Relaxed structures from a DFT study of these cases:
- an O vacancy with added NH near the interface of amorphous SiO2 on amorphous InGaZnO4
- an O vacancy near the interface of amorphous SiO2 on amorphous InGaZnO4

They can include metastable forms and reference structures, such as a clean host or a free molecule. Learned potentials proposed many of the starting structures, and made any amorphous part.

A periodic cell (Ga20HIn20NO149Si35Zn20, charge +4), relaxed in r2SCAN:
246
Lattice="11 0 0 0 11 0 0 0 26.3236" pbc="T T T"
Si 9.383 10.069 0.124
O 7.715 9.974 0.262
O 4.654 10.155 0.257
O 6.751 1.788 0.372
Zn 0.563 5.609 0.418
O 1.635 7.32 0.547
O 9.933 0.517 0.633
Zn 8.779 2.091 0.555
O 4.635 3.61 0.582
Ga 6.252 0.081 0.733
O 1.974 2.334 0.654
O 1.917 10.234 0.723
In 5.439 5.652 0.9
O 9.655 5.844 0.867
O 10.118 8.97 1.08
O 6.723 7.335 1.274
In 0.874 0.79 1.626
In 8.864 7.437 1.76
Zn 2.882 3.626 1.896
Ga 0.937 8.605 1.853
O 9.06 3.156 2.12
O 1.068 4.664 2.14
Zn 4.398 9.531 2.504
O 6.027 10.749 2.492
O 4.224 5.473 2.579
Ga 10.678 3.592 2.809
O 2.598 8.537 2.813
O 5.953 2.756 3.031
O 10.842 7.427 3.055
O 0.557 10.226 3.139
O 3.431 0.078 3.297
O 0.499 2.007 3.289
Zn 7.791 2.453 3.354
Zn 6.505 7.276 3.509
O 8.121 8.448 3.468
Zn 3.541 7.018 3.61
O 3.394 3.001 3.662
Ga 5.216 4.318 3.684
O 6.863 5.408 3.692
Zn 7.431 10.228 3.738
Zn 0.769 5.873 3.795
In 5.024 1.178 3.967
O 8.559 0.788 4.072
O 5.01 8.301 4.082
Ga 2.173 10.021 4.071
O 10.335 4.496 4.439
In 10.601 0.615 4.673
In 9.753 8.142 4.766
O 2.34 6.191 4.9
Ga 2.549 2.261 5.099
In 8.323 4.807 5.146
O 6.236 10.881 5.233
O 1.679 0.646 5.431
O 7.229 3.025 5.405
O 4.791 4.75 5.443
O 2.495 9.102 5.626
Zn 5.098 9.345 5.847
O 10.039 9.896 5.767
O 4.252 1.872 5.94
O 8.422 6.78 5.87
O 0.038 7.067 6.048
In 7.857 1.102 6.161
O 9.961 1.847 6.308
O 1.822 3.563 6.295
Zn 10.818 3.629 6.291
Ga 3.135 5.029 6.265
Ga 1.792 7.546 6.319
Ga 5.578 3.42 6.581
Zn 6.584 6.537 6.723
O 6.202 8.285 7.053
O 9.359 4.666 7.181
In 2.103 10.552 7.248
O 6.632 4.813 7.389
O 2.811 6.445 7.414
Ga 9.824 6.525 7.389
O 6.214 1.864 7.564
Zn 10.366 9.542 7.643
O 4.223 10.144 7.556
Ga 4.596 0.966 7.696
O 3.97 3.952 7.77
O 7.91 10.796 7.874
O 1.363 8.674 8.044
Ga 7.522 8.99 8.085
O 9.156 8.127 8.193
Zn 10.319 1.641 8.295
O 0.359 0.029 8.406
O 2.846 1.333 8.387
Ga 2.363 3.133 8.361
Ga 7.914 4.059 8.505
O 0.137 6.077 8.7
O 8.557 2.316 8.772
O 0.536 3.228 8.777
Ga 7.125 1.025 9.129
In 1.856 7.013 9.28
O 4.791 7.28 9.404
O 5.199 0.656 9.626
Zn 4.834 4.428 9.588
N 4.012 6.372 9.615
Ga 10.679 4.602 9.701
O 6.529 3.62 9.795
O 8.864 5.052 9.841
O 6.879 9.088 9.824
In 4.838 9.56 9.849
Zn 0.942 9.837 9.988
O 3.138 3.383 10.2
In 3.269 1.292 10.665
O 2.934 10.201 10.694
O 7.709 0.673 10.877
O 10.325 10.44 10.861
O 1.349 8.148 10.974
In 8.403 9.66 11.143
In 7.788 2.787 11.216
O 6.365 6.419 11.209
O 9.852 2.683 11.341
O 0.486 5.071 11.33
Ga 8.087 5.989 11.271
Zn 1.916 3.795 11.632
Ga 10.585 1.055 11.714
O 1.342 1.719 11.782
O 9.079 7.501 11.751
O 4.821 8.67 12.178
In 0.242 7.071 12.362
O 6.138 2.601 12.499
O 8.208 4.562 12.514
Ga 5.395 6.87 12.63
Zn 10.245 4.05 12.72
In 2.748 9.242 12.694
O 3.745 1.214 12.754
O 4.708 5.261 13.139
O 7.578 9.623 13.176
O 2.194 7.307 13.322
O 9.908 0.286 13.353
Si 5.113 1.744 13.412
O 2.497 3.792 13.458
Zn 8.677 8.075 13.664
O 10.544 8.654 13.68
Ga 5.727 9.53 13.687
O 1.388 10.56 13.734
O 10.417 5.745 13.752
O 5.92 0.437 13.947
Zn 7.936 0.451 13.892
In 1.812 1.768 13.948
In 6.894 3.921 14.04
Si 10.848 10.168 14.127
O 10.859 2.791 14.16
Si 3.823 4.377 14.175
O 6.295 7.567 14.206
H 2.268 7.111 14.267
O 8.208 2.284 14.394
O 4.771 2.996 14.488
O 4.052 9.431 14.567
Si 9.595 2.716 15.169
Si 9.83 5.704 15.244
O 8.56 6.817 15.24
O 6.445 5.203 15.484
O 3.49 5.271 15.481
Si 6.893 6.713 15.514
O 9.181 4.255 15.571
O 10.419 10.285 15.685
O 2.333 1.955 15.882
Si 4.027 9.699 16.197
O 10.993 6.002 16.274
O 9.838 1.734 16.41
O 5.453 10.43 16.445
O 7.969 10.888 16.509
O 2.719 10.5 16.646
Si 9.568 0.162 16.749
O 6.531 7.441 16.881
O 4.079 8.337 17.041
Si 3.582 5.001 17.095
Si 2.495 1.033 17.182
O 4.39 3.633 17.197
Si 6.574 0.156 17.348
O 6.284 1.747 17.412
O 2.054 4.969 17.635
Si 0.568 5.604 17.733
Si 5.196 7.477 17.838
O 4.48 6.044 17.952
O 3.793 1.344 18.125
Si 4.972 2.447 18.091
O 1.22 1.143 18.154
O 9.995 10.804 18.246
O 0.614 7.047 18.435
O 10.554 4.587 18.484
O 6.598 10.546 18.842
Si 10.97 0.799 19.102
O 5.753 8.082 19.233
O 10.047 2.104 19.366
O 5.414 3.034 19.527
O 2.68 8.091 19.718
Si 10.324 3.632 19.78
Si 1.211 7.424 19.867
Si 5.928 9.556 19.938
O 3.158 4.092 20.376
O 4.414 9.948 20.367
O 0.469 0.117 20.463
O 0.234 8.485 20.585
O 0.674 3.568 20.651
Si 4.715 3.858 20.72
O 9.096 4.193 20.706
O 1.357 6.08 20.738
O 5.336 5.345 20.944
Si 3.412 8.832 20.967
Si 1.811 4.585 21.108
O 6.744 9.591 21.326
Si 0.715 9.816 21.379
O 4.147 7.664 21.846
O 2.271 9.615 21.806
O 4.862 2.993 22.077
Si 5.078 6.379 22.163
Si 8.79 3.947 22.272
O 7.457 3.08 22.517
O 6.538 6.93 22.564
O 6.067 0.782 22.738
O 1.997 4.572 22.706
O 10.865 9.942 22.725
Si 6.761 10.321 22.797
O 10.113 3.288 22.927
O 8.981 8.045 22.935
Si 6.06 2.371 22.959
O 8.602 5.371 23.134
O 8.338 10.615 23.07
Si 7.942 6.879 23.311
O 4.422 5.501 23.397
Si 9.481 9.538 23.392
Si 2.985 4.913 23.913
O 6.131 9.434 23.99
O 5.732 2.714 24.514
Si 10.59 3.243 24.472
O 0.757 2.137 24.67
O 3.001 3.533 24.794
O 2.403 6.153 24.805
O 7.689 6.912 24.934
O 9.768 9.593 24.978
O 10.955 4.711 25.088
O 2.883 8.925 25.077
O 3.003 0.761 25.151
O 9.166 2.964 25.255
Si 2.233 2.211 25.356
In 8.743 5.083 25.537
Si 2.823 7.42 25.723
In 6.245 8.342 25.69
Si 3.1 10.317 25.912
Si 5.924 3.089 26.061
O 6.875 4.427 26.232
O 4.403 7.175 26.175

A periodic cell (Ga20HIn20NO149Si35Zn20, charge +6), relaxed in HSE06:
246
Lattice="11 0 0 0 11 0 0 0 26.3236" pbc="T T T"
Si 9.366 10.084 0.069
O 7.703 9.962 0.243
Zn 0.605 5.641 0.306
O 4.617 10.224 0.28
O 6.745 1.823 0.351
O 9.892 0.553 0.528
Zn 8.76 2.145 0.491
O 1.685 7.362 0.543
Ga 6.255 0.109 0.647
O 1.977 2.324 0.581
O 4.642 3.614 0.57
O 1.894 10.262 0.657
In 5.416 5.63 0.817
O 9.696 5.857 0.798
O 10.142 9.059 1.071
O 6.802 7.24 1.24
In 0.806 0.805 1.484
In 8.96 7.464 1.676
Ga 0.986 8.672 1.807
Zn 2.82 3.521 1.896
O 9.015 3.223 2.071
O 1.061 4.672 2.058
Zn 4.435 9.642 2.38
O 6.109 10.84 2.432
O 4.403 5.576 2.609
Ga 10.66 3.618 2.719
O 2.641 8.661 2.758
O 10.881 7.497 2.992
O 0.468 2.021 3.122
O 0.656 10.299 3.121
O 5.95 2.835 3.196
O 3.546 0.214 3.272
Zn 7.809 2.433 3.299
Zn 6.532 7.231 3.321
O 8.161 8.397 3.387
Zn 3.584 7.126 3.451
Zn 7.523 10.194 3.563
Zn 0.764 5.902 3.658
O 3.332 3.233 3.751
Ga 5.082 4.344 3.816
O 8.658 0.758 3.926
O 5.084 8.357 3.889
In 5.193 1.123 4.014
Ga 2.298 10.142 4.013
O 6.695 5.509 4.24
O 10.372 4.473 4.392
In 10.728 0.646 4.558
O 2.356 6.291 4.728
In 9.752 8.157 4.712
Ga 2.739 2.321 5.225
In 8.411 4.713 5.243
O 6.36 10.787 5.195
O 1.79 0.732 5.429
O 7.398 2.807 5.445
O 2.75 9.242 5.57
O 4.711 4.626 5.669
Zn 5.206 9.228 5.684
O 9.976 9.971 5.676
O 8.531 6.752 5.837
O 0.098 7.129 5.929
In 8.102 0.855 6.005
O 4.433 1.907 5.995
Ga 3.019 5.181 6.093
Ga 1.824 7.727 6.119
O 10.132 1.805 6.247
Zn 10.905 3.627 6.214
Zn 6.48 6.366 6.277
O 1.943 3.642 6.417
Ga 5.837 3.219 6.486
O 6.178 8.12 6.923
O 9.462 4.635 7.152
O 2.85 6.636 7.211
O 6.76 4.671 7.258
Ga 9.847 6.547 7.274
In 2.154 10.608 7.264
Zn 10.316 9.588 7.565
O 6.202 1.762 7.79
O 1.3 8.736 7.776
O 8.044 10.66 7.755
Ga 7.445 8.842 8.007
O 4.197 10.158 7.973
Ga 4.588 0.968 8.052
O 2.807 1.483 8.239
Zn 10.482 1.666 8.246
O 9.146 8.114 8.15
O 3.745 4.456 8.344
Ga 2.299 3.203 8.532
Ga 7.952 4.06 8.519
O 0.186 6.016 8.524
O 0.391 10.991 8.492
O 8.721 2.344 8.678
Ga 7.5 0.991 8.945
O 0.533 3.235 8.94
In 1.816 7.097 8.986
N 3.696 5.527 9.153
O 4.716 6.087 9.303
Ga 10.665 4.701 9.667
O 6.765 9.13 9.728
O 8.866 5.111 9.813
O 6.681 3.589 9.893
O 4.809 0.89 10.024
In 4.817 9.737 10.096
Zn 0.763 9.76 10.063
O 3.075 3.163 10.425
Zn 5.007 3.09 10.484
O 7.603 0.584 10.713
O 1.159 7.96 10.683
In 2.891 1.115 10.934
O 2.768 10.051 10.898
O 10.206 10.391 11.007
In 8.285 9.565 11.145
O 6.394 6.63 11.235
In 7.77 2.621 11.327
O 0.402 5.035 11.347
Ga 8.024 5.954 11.261
O 9.758 2.558 11.491
O 9.047 7.481 11.746
Zn 1.828 3.822 11.756
Ga 10.476 0.96 11.927
O 1.191 1.686 11.994
O 4.814 8.753 12.227
O 5.882 2.539 12.325
In 0.196 7.076 12.29
O 8.089 4.515 12.502
Ga 5.373 6.896 12.642
Zn 10.149 4.051 12.73
O 3.613 1.112 12.98
In 2.783 9.348 12.955
O 4.679 5.272 13.111
O 2.145 7.377 13.215
O 7.577 9.619 13.211
Si 5.031 1.7 13.447
O 2.516 3.764 13.528
O 9.858 0.244 13.57
O 10.353 5.763 13.728
Zn 8.69 8.056 13.666
O 10.559 8.628 13.71
Ga 5.754 9.518 13.752
O 1.344 10.572 13.911
O 5.927 0.454 13.951
In 1.724 1.801 14.137
In 6.863 3.919 14.086
H 2.172 7.102 14.14
Zn 7.919 0.357 14.25
O 10.811 2.83 14.196
Si 3.84 4.398 14.196
O 6.246 7.583 14.236
Si 10.824 10.106 14.275
O 8.158 2.298 14.393
O 4.833 3.02 14.479
O 4.085 9.422 14.66
Si 9.546 2.732 15.192
Si 9.805 5.716 15.24
O 8.53 6.823 15.24
O 6.41 5.229 15.482
O 3.523 5.297 15.487
Si 6.872 6.731 15.534
O 9.138 4.271 15.579
O 10.392 10.174 15.83
O 2.312 2.005 16.017
O 10.985 6.018 16.242
Si 4.046 9.721 16.291
O 9.828 1.704 16.384
O 5.469 10.466 16.47
O 7.953 10.933 16.482
O 2.743 10.538 16.693
Si 9.562 0.153 16.815
O 6.536 7.458 16.901
Si 3.588 5.021 17.108
O 4.107 8.375 17.136
O 4.374 3.637 17.201
Si 2.491 1.046 17.286
Si 6.573 0.183 17.395
O 6.275 1.765 17.46
O 2.054 5.023 17.609
Si 0.57 5.66 17.713
Si 5.224 7.477 17.889
O 4.502 6.049 17.959
Si 4.963 2.481 18.13
O 1.199 1.077 18.226
O 3.791 1.374 18.209
O 9.911 10.857 18.332
O 0.626 7.11 18.392
O 10.554 4.652 18.463
O 6.649 10.528 18.854
Si 10.925 0.839 19.171
O 10.042 2.177 19.342
O 5.806 8.068 19.272
O 5.418 3.101 19.537
O 2.688 8.133 19.703
Si 10.318 3.703 19.759
Si 1.212 7.485 19.832
Si 5.963 9.55 19.959
O 4.447 9.961 20.341
O 3.15 4.146 20.378
O 0.248 8.557 20.543
O 0.385 0.191 20.554
O 0.662 3.636 20.633
Si 4.702 3.907 20.728
O 9.074 4.245 20.666
O 1.343 6.136 20.696
Si 3.417 8.874 20.947
O 5.329 5.388 20.951
Si 1.798 4.652 21.088
O 6.758 9.595 21.351
Si 0.72 9.857 21.388
O 4.136 7.709 21.841
O 2.287 9.685 21.768
O 4.845 3.019 22.068
Si 8.771 3.964 22.223
Si 5.064 6.426 22.157
O 7.44 3.106 22.479
O 6.516 6.972 22.583
O 6.087 0.803 22.705
O 1.976 4.657 22.687
O 10.905 9.904 22.761
Si 6.785 10.351 22.802
Si 6.054 2.388 22.923
O 10.091 3.294 22.866
O 8.98 8.05 22.866
O 8.588 5.381 23.091
O 8.368 10.626 23.056
Si 7.951 6.888 23.257
O 4.408 5.549 23.389
Si 9.489 9.522 23.36
Si 2.978 4.947 23.889
O 6.157 9.512 24.032
Si 10.591 3.273 24.398
O 5.721 2.704 24.484
O 0.755 2.166 24.612
O 3.004 3.551 24.742
O 2.425 6.156 24.845
O 7.736 6.926 24.89
O 10.956 4.742 25
O 2.918 8.946 25.049
O 9.728 9.523 24.957
O 2.994 0.775 25.081
O 9.18 3.011 25.207
Si 2.234 2.227 25.279
In 8.754 5.102 25.482
In 6.313 8.309 25.639
Si 2.86 7.454 25.707
Si 3.093 10.35 25.862
Si 5.917 3.105 26.014
O 6.868 4.442 26.163
O 4.446 7.218 26.159

A periodic cell (Ga20HIn20NO149Si35Zn20, charge +5, net moment 1 μB), relaxed in HSE06:
246
Lattice="11 0 0 0 11 0 0 0 26.3236" pbc="T T T"
Si 9.341 10.063 0.085
O 7.678 9.98 0.23
O 4.599 10.202 0.255
O 6.706 1.807 0.368
Zn 0.533 5.643 0.358
O 9.885 0.524 0.549
Zn 8.738 2.099 0.466
O 1.615 7.347 0.516
O 1.932 2.329 0.596
O 4.611 3.633 0.572
Ga 6.213 0.09 0.693
O 1.877 10.255 0.678
O 9.626 5.862 0.83
In 5.4 5.665 0.881
O 10.076 9 1.077
O 6.716 7.328 1.232
In 0.796 0.797 1.53
In 8.845 7.451 1.71
Zn 2.821 3.596 1.849
Ga 0.919 8.626 1.81
O 9.01 3.166 2.043
O 1.014 4.664 2.087
Zn 4.39 9.56 2.464
O 6.033 10.756 2.461
O 4.225 5.532 2.572
Ga 10.626 3.589 2.736
O 2.597 8.57 2.751
O 10.841 7.442 3.027
O 5.894 2.751 3.094
O 0.541 10.258 3.067
O 0.431 1.999 3.191
O 3.454 0.104 3.323
Zn 7.743 2.437 3.252
O 8.103 8.422 3.43
Zn 6.476 7.259 3.455
Zn 3.508 7.057 3.597
O 3.325 3.122 3.656
Ga 5.107 4.317 3.689
O 6.792 5.384 3.702
Zn 0.746 5.855 3.726
Zn 7.467 10.233 3.669
O 8.552 0.824 4.02
In 5.064 1.131 4.001
Ga 2.149 10.043 3.984
O 5.001 8.31 4.062
O 10.284 4.464 4.387
In 10.584 0.616 4.601
In 9.721 8.118 4.718
O 2.309 6.176 4.887
Ga 2.552 2.286 5.071
In 8.283 4.777 5.067
O 6.303 10.873 5.209
O 1.639 0.704 5.382
O 7.205 3.011 5.457
O 4.758 4.769 5.481
O 2.268 9.098 5.52
O 9.96 9.898 5.681
O 8.358 6.736 5.823
Zn 5.159 9.325 5.808
O 4.255 1.933 5.91
O 10.958 7.005 5.994
In 7.865 1.08 6.128
Zn 10.758 3.604 6.222
Ga 1.709 7.523 6.215
O 9.948 1.801 6.286
O 1.784 3.556 6.304
Ga 3.089 5.022 6.275
Ga 5.584 3.402 6.544
Zn 6.548 6.479 6.681
O 9.269 4.616 7.127
O 6.155 8.228 7.102
In 2.042 10.536 7.145
O 4.116 10.209 7.241
Ga 9.726 6.477 7.317
O 2.749 6.474 7.408
O 6.537 4.785 7.488
Zn 10.317 9.511 7.538
Ga 4.545 0.918 7.646
O 6.14 1.849 7.603
O 3.873 3.954 7.813
O 1.244 8.665 7.896
O 7.848 10.764 7.857
O 9.11 8.094 8.139
Ga 7.474 8.96 8.102
Zn 10.305 1.6 8.27
Ga 2.294 3.069 8.332
O 2.816 1.287 8.404
O 0.329 10.972 8.398
Ga 7.903 4.023 8.491
O 0.045 5.952 8.594
O 8.548 2.279 8.765
O 0.506 3.161 8.826
Ga 7.109 1.018 9.091
In 1.656 7.03 9.092
O 4.832 7.212 9.345
Zn 4.834 3.982 9.541
O 5.142 0.593 9.628
N 4.105 6.371 9.558
Ga 10.647 4.549 9.708
O 6.582 3.541 9.853
O 8.841 5.011 9.854
O 6.941 9.027 9.9
Zn 0.848 9.794 9.955
O 3.121 3.292 10.232
In 5.068 9.68 10.396
In 3.196 1.22 10.687
O 7.629 0.612 10.85
O 1.247 8.055 10.772
O 3.011 10.119 10.888
O 10.341 10.46 10.952
In 8.448 9.666 11.22
In 7.813 2.706 11.258
O 0.49 5.046 11.312
Ga 8.091 5.977 11.28
O 6.383 6.485 11.262
O 9.851 2.641 11.396
Zn 1.93 3.79 11.666
Ga 10.624 1.055 11.824
O 9.1 7.488 11.779
O 1.373 1.7 11.858
In 0.274 7.085 12.314
O 4.937 8.714 12.333
O 8.213 4.553 12.524
O 6.186 2.57 12.556
Zn 10.236 4.071 12.73
Ga 5.481 6.86 12.741
O 3.795 1.169 12.788
In 2.851 9.39 12.917
O 4.751 5.267 13.191
O 2.233 7.417 13.225
O 7.659 9.624 13.282
O 9.949 0.294 13.452
Si 5.149 1.721 13.457
O 2.554 3.795 13.483
O 10.469 5.777 13.748
Zn 8.775 8.06 13.71
O 10.631 8.675 13.664
Ga 5.84 9.517 13.874
O 1.422 10.614 13.868
O 5.965 0.431 14.019
In 1.847 1.812 14.025
Zn 7.988 0.429 14.12
In 6.944 3.897 14.07
O 10.907 2.813 14.159
Si 3.875 4.37 14.218
H 2.29 7.148 14.151
Si 10.886 10.166 14.2
O 6.349 7.567 14.307
O 8.269 2.304 14.454
O 4.806 2.983 14.515
O 4.12 9.419 14.681
Si 9.67 2.728 15.199
Si 9.92 5.715 15.256
O 8.635 6.812 15.278
O 6.531 5.186 15.505
O 3.541 5.267 15.514
O 9.288 4.267 15.605
Si 6.982 6.688 15.587
O 10.414 10.209 15.746
O 2.373 1.928 15.945
O 0.095 6.033 16.257
Si 4.09 9.695 16.314
O 9.945 1.705 16.397
O 5.523 10.429 16.495
O 8.011 10.943 16.523
O 2.779 10.487 16.738
Si 9.621 0.158 16.791
O 6.623 7.4 16.956
Si 3.628 5.005 17.133
O 4.178 8.331 17.13
O 4.407 3.621 17.222
Si 2.536 1.025 17.255
Si 6.627 0.174 17.408
O 6.316 1.754 17.476
O 2.103 5.015 17.667
Si 0.616 5.647 17.742
Si 5.286 7.447 17.91
O 4.555 6.024 17.983
Si 4.999 2.459 18.139
O 1.257 1.123 18.212
O 3.833 1.347 18.184
O 10.015 10.823 18.292
O 0.631 7.093 18.431
O 10.582 4.631 18.46
O 6.671 10.527 18.875
Si 10.986 0.831 19.146
O 10.069 2.148 19.334
O 5.837 8.062 19.294
O 5.431 3.07 19.558
O 2.691 8.132 19.717
Si 10.329 3.678 19.754
Si 1.224 7.47 19.866
Si 5.98 9.549 19.975
O 3.155 4.113 20.384
O 4.458 9.947 20.353
O 0.444 0.173 20.527
O 0.667 3.619 20.635
O 0.256 8.535 20.58
Si 4.707 3.883 20.742
O 9.08 4.22 20.653
O 1.371 6.119 20.721
O 5.324 5.368 20.959
Si 3.426 8.865 20.963
Si 1.808 4.624 21.099
O 6.773 9.61 21.364
Si 0.731 9.852 21.4
O 4.134 7.691 21.848
O 2.296 9.672 21.791
O 4.844 3.005 22.087
Si 8.768 3.971 22.218
Si 5.06 6.407 22.168
O 7.438 3.109 22.472
O 6.512 6.964 22.573
O 6.088 0.808 22.743
O 1.977 4.614 22.695
O 10.889 9.929 22.753
Si 6.782 10.352 22.823
Si 6.059 2.395 22.949
O 10.089 3.31 22.869
O 8.97 8.057 22.884
O 8.583 5.39 23.074
O 8.361 10.633 23.089
Si 7.939 6.891 23.269
O 4.399 5.529 23.394
Si 9.486 9.528 23.378
Si 2.967 4.932 23.902
O 6.137 9.483 24.015
Si 10.56 3.278 24.411
O 5.737 2.742 24.502
O 0.724 2.172 24.618
O 2.981 3.542 24.764
O 2.392 6.158 24.814
O 7.702 6.918 24.895
O 10.91 4.741 25.036
O 9.74 9.526 24.969
O 2.957 0.769 25.097
O 2.871 8.94 25.053
O 9.135 3.002 25.192
Si 2.199 2.22 25.3
In 8.712 5.095 25.51
Si 2.813 7.443 25.703
In 6.253 8.32 25.651
Si 3.066 10.339 25.877
Si 5.897 3.114 26.049
O 6.845 4.45 26.224
O 4.394 7.198 26.152

A periodic cell (Ga20HIn20NO149Si35Zn20, charge +4, net moment 2 μB), relaxed in HSE06:
246
Lattice="11 0 0 0 11 0 0 0 26.3236" pbc="T T T"
Si 9.337 10.067 0.085
O 7.675 9.987 0.224
O 4.608 10.208 0.242
O 6.705 1.809 0.357
Zn 0.528 5.645 0.385
O 9.882 0.528 0.548
Zn 8.732 2.105 0.491
O 1.61 7.352 0.525
O 1.936 2.337 0.61
O 4.608 3.637 0.562
Ga 6.211 0.097 0.703
O 1.881 10.27 0.683
O 9.622 5.879 0.838
In 5.406 5.668 0.895
O 10.071 9.001 1.072
O 6.721 7.331 1.231
In 0.792 0.804 1.543
In 8.846 7.458 1.743
Ga 0.911 8.631 1.834
Zn 2.817 3.606 1.879
O 9.004 3.177 2.056
O 1.007 4.667 2.103
Zn 4.403 9.553 2.498
O 6.033 10.758 2.465
O 4.229 5.515 2.579
Ga 10.615 3.596 2.763
O 2.593 8.572 2.759
O 10.816 7.452 3.039
O 5.909 2.76 3.07
O 0.54 10.262 3.066
O 0.417 2.001 3.198
O 3.466 0.089 3.337
Zn 7.756 2.466 3.304
Zn 6.488 7.255 3.511
O 8.095 8.438 3.451
Zn 3.498 7.048 3.596
O 3.347 3.072 3.656
Ga 5.142 4.32 3.701
O 6.818 5.386 3.713
Zn 7.467 10.256 3.684
Zn 0.718 5.865 3.757
O 8.562 0.832 4.037
In 5.052 1.165 4.004
Ga 2.143 10.053 3.997
O 4.997 8.302 4.068
O 10.273 4.472 4.408
In 10.588 0.628 4.633
In 9.705 8.123 4.758
O 2.298 6.177 4.862
Ga 2.563 2.298 5.102
In 8.274 4.789 5.147
O 6.297 10.899 5.205
O 1.644 0.715 5.384
O 7.194 3.013 5.45
O 4.755 4.758 5.475
O 2.219 9.111 5.531
O 9.98 9.904 5.703
Zn 5.164 9.342 5.798
O 4.264 1.938 5.931
O 8.364 6.753 5.859
O 10.967 7.014 6.004
In 7.859 1.102 6.147
Ga 1.713 7.527 6.234
O 9.944 1.829 6.303
O 1.805 3.573 6.304
Zn 10.79 3.619 6.253
Ga 3.096 5.042 6.274
Ga 5.55 3.41 6.597
Zn 6.537 6.521 6.754
O 6.193 8.282 7.082
O 9.315 4.636 7.165
O 4.109 10.21 7.21
In 2.043 10.548 7.16
O 6.59 4.793 7.433
O 2.765 6.496 7.357
Ga 9.782 6.491 7.366
O 6.156 1.846 7.627
Zn 10.354 9.525 7.57
Ga 4.572 0.897 7.665
O 3.914 4 7.826
O 7.891 10.774 7.85
O 1.289 8.681 7.977
Ga 7.518 8.969 8.098
O 9.15 8.106 8.153
Zn 10.302 1.632 8.294
O 0.34 0.01 8.392
O 2.855 1.297 8.413
Ga 2.362 3.089 8.387
Ga 7.896 4.043 8.518
O 0.133 6.011 8.627
O 8.524 2.294 8.802
O 0.546 3.187 8.816
Ga 7.103 0.954 9.111
In 1.826 7.015 9.144
O 4.455 7.413 9.466
O 5.173 0.452 9.597
Zn 4.806 4.327 9.626
Ga 10.697 4.589 9.69
O 8.885 5.03 9.841
O 6.544 3.663 9.86
O 6.973 9.037 9.872
Zn 0.906 9.768 9.948
N 3.946 6.412 9.983
O 3.169 3.288 10.239
In 4.983 9.455 10.248
In 3.275 1.202 10.671
O 1.286 8.044 10.822
O 2.976 10.121 10.85
O 7.671 0.626 10.863
O 10.359 10.435 10.909
In 7.811 2.735 11.195
O 6.428 6.502 11.229
In 8.462 9.651 11.185
O 0.5 5.02 11.327
Ga 8.12 5.976 11.27
O 9.851 2.621 11.389
Zn 1.942 3.76 11.644
Ga 10.636 1.034 11.773
O 1.386 1.685 11.834
O 9.133 7.477 11.769
In 0.289 7.058 12.315
O 4.903 8.677 12.294
O 6.201 2.55 12.533
O 8.227 4.544 12.505
Zn 10.25 4.04 12.716
Ga 5.452 6.835 12.664
O 3.803 1.169 12.772
In 2.821 9.338 12.852
O 4.794 5.223 13.177
O 7.651 9.602 13.232
O 2.233 7.379 13.272
O 9.954 0.273 13.407
Si 5.162 1.705 13.436
O 2.563 3.778 13.469
O 10.469 5.751 13.744
Zn 8.772 8.051 13.68
O 10.631 8.654 13.673
Ga 5.824 9.493 13.803
O 1.424 10.59 13.846
O 5.973 0.409 13.989
Zn 7.988 0.446 13.959
In 1.85 1.787 13.989
In 6.942 3.897 14.032
O 10.905 2.791 14.164
Si 3.887 4.345 14.196
H 2.281 7.146 14.206
Si 10.884 10.154 14.179
O 6.33 7.545 14.26
O 8.261 2.29 14.437
O 4.818 2.96 14.504
O 4.115 9.43 14.642
Si 9.658 2.713 15.188
Si 9.901 5.699 15.24
O 8.621 6.801 15.249
O 6.533 5.169 15.49
O 3.548 5.253 15.488
Si 6.963 6.68 15.542
O 9.276 4.252 15.598
O 10.409 10.222 15.723
O 2.369 1.92 15.918
O 0.063 6.026 16.258
Si 4.081 9.696 16.271
O 9.917 1.704 16.403
O 5.501 10.439 16.496
O 8.002 10.916 16.552
O 2.768 10.48 16.715
Si 9.605 0.15 16.777
O 6.606 7.398 16.915
Si 3.623 5.004 17.105
O 4.16 8.327 17.086
Si 2.533 1.019 17.226
O 4.401 3.621 17.215
Si 6.615 0.172 17.4
O 6.315 1.756 17.468
O 2.097 5.015 17.64
Si 0.606 5.634 17.728
Si 5.273 7.452 17.868
O 4.543 6.028 17.959
Si 4.993 2.453 18.122
O 1.262 1.128 18.197
O 3.828 1.341 18.163
O 10.03 10.808 18.274
O 0.617 7.076 18.428
O 10.59 4.612 18.465
O 6.643 10.543 18.88
Si 10.994 0.816 19.125
O 10.075 2.129 19.338
O 5.818 8.07 19.257
O 5.417 3.059 19.549
O 2.677 8.117 19.711
Si 10.332 3.658 19.756
Si 1.21 7.455 19.86
Si 5.958 9.547 19.958
O 3.148 4.107 20.39
O 4.436 9.936 20.351
O 0.457 0.154 20.506
O 0.665 3.603 20.648
O 0.242 8.519 20.576
Si 4.702 3.871 20.735
O 9.083 4.201 20.658
O 1.357 6.107 20.72
O 5.322 5.355 20.953
Si 3.413 8.847 20.957
Si 1.801 4.616 21.106
O 6.75 9.598 21.352
Si 0.722 9.838 21.39
O 4.129 7.675 21.837
O 2.283 9.646 21.793
O 4.846 2.994 22.08
Si 8.769 3.961 22.224
Si 5.059 6.395 22.162
O 7.44 3.093 22.472
O 6.512 6.953 22.558
O 6.078 0.797 22.749
O 1.973 4.62 22.701
O 10.875 9.928 22.739
Si 6.769 10.337 22.813
Si 6.057 2.386 22.949
O 10.087 3.308 22.885
O 8.967 8.05 22.885
O 8.578 5.384 23.068
O 8.349 10.623 23.068
Si 7.933 6.883 23.267
O 4.398 5.522 23.39
Si 9.476 9.525 23.373
Si 2.963 4.939 23.909
O 6.139 9.458 24.004
Si 10.557 3.284 24.43
O 5.735 2.746 24.497
O 0.722 2.179 24.634
O 2.975 3.548 24.768
O 2.394 6.17 24.812
O 7.692 6.912 24.89
O 10.909 4.749 25.048
O 9.733 9.539 24.963
O 2.958 0.779 25.102
O 2.868 8.946 25.062
O 9.135 3.008 25.211
Si 2.199 2.228 25.316
In 8.71 5.103 25.528
Si 2.81 7.449 25.716
In 6.253 8.326 25.666
Si 3.069 10.347 25.885
Si 5.896 3.117 26.047
O 6.844 4.453 26.222
O 4.389 7.2 26.164
